{"formula": "Rh(CH2CHCH2)3 adsorbed on Rh(111)", "xc": "rev-vdW-DF2", "d_C–H of the adsorbed species [Å]": 1.24}
{"formula": "SiH₃CH₃ adsorbed on Si-terminated tetragonal MoSi₂(112) precovered with 4.0 N(CH₃)₂ per nm²", "case": "lateral cell area: 1.24 nm²", "xc": "rev-vdW-DF2", "d_C–H of the adsorbed species [Å]": 1.10, "d_C–Si of the adsorbed species [Å]": 1.88, "maximum Si-H bond length within the adsorbate [Å]": 1.50}